formula; space group; system; theory; remark; result
Hf3RhFe2Al3; P-62m; -; r²SCAN+rVV10; -; density of states within about 0.2 eV of the Fermi energy 0.721 states/eV per atom
MoMn3Te4; P-43m; -; DFT-PBEsol; doubtful; volume per atom 25 Å³/atom
V2MnPd9; P4/mmm; at the lattice parameters of Nb2MnPd9; DFT-r2SCAN; -; K_0 140 GPa
Sr4PdAu3; Pmm2; -; DFT-r2SCAN; -; volume per atom 29 Å³/atom
Pd6Se; R-3m; uniaxial strain ∥ [1-100]: -1%; DFT-PBEsol; -; volume per atom 15 Å³/atom
Li2MgBr4; Cmmm; uniaxial strain ∥ [010]: +0.8%; DFT-HSE06; -; volume per atom 24 Å³/atom
RuAuCu4; Pmmm; -; PET-OMat-S (machine-learned potential); without LO-TO splitting; ω_max(Γ) 230 cm^-1
ordered MgS0.4Se0.2Te0.4; C2/m; -; MACE-MPA-0 (machine-learned potential); -; E_f -1.1 eV atom⁻¹